Computed values

Task: estimate the r²SCAN+rVV10 shifted to the HSE06 gap result for TlH$_4$Cl in C2/m, #12.
Answer: refractive index at 589 nm (nearly perpendicular to the bc plane) 1.71, refractive index at 589 nm (along b) 1.95 and refractive index at 589 nm (at 8° from c) 1.99

Task: estimate the r²SCAN+rVV10 shifted to the HSE06 gap result for HgGa4As4Se in R3m.
Answer: refractive index at 589 nm (across c) 3.71 and refractive index at 589 nm (along c) 3.86

Task: estimate the r²SCAN+U shifted to the HSE06 gap result for MnGeF$_6$ in R-3, #148.
Answer: refractive index at 589 nm (across c) 1.46 and refractive index at 589 nm (along c) 1.47

Task: estimate the r²SCAN shifted to the HSE06 gap result for CuGaCl$_4$ in P-42c, #112.
Answer: refractive index at 589 nm (across c) 1.79 and refractive index at 589 nm (along c) 1.82

Q: What does r²SCAN+rVV10 shifted to the HSE06 gap give for Na$_2$NbI$_6$ in R-3, #148?
A: The refractive index at 589 nm (across c) is 2.50 and the refractive index at 589 nm (along c) is 2.67.

Q: What does r²SCAN+rVV10 shifted to the HSE06 gap give for CsBiGeS4 in P21/c?
A: The refractive index at 589 nm (nearly perpendicular to the ab plane) is 2.55, the refractive index at 589 nm (along b) is 2.70 and the refractive index at 589 nm (at 10° from a) is 2.73.

Q: What does r²SCAN shifted to the HSE06 gap give for Y$_2$HfO$_5$ in Cmcm, #63?
A: The refractive index at 589 nm (along a) is 1.86, the refractive index at 589 nm (along b) is 1.89 and the refractive index at 589 nm (along c) is 1.88.

When Bi2Te3 (phase not stated) is measured, the refractive index is 9.2 (single crystal, in the basal plane, over 8-14 um wavelength).
Task: estimate the r²SCAN shifted to the HSE06 gap + SOC result for Bi2Te3 in C2/m.
Answer: refractive index at 589 nm (along b) 4.52, refractive index at 589 nm (at 27° from c) 4.08 and refractive index at 589 nm (at 33° from a) 5.35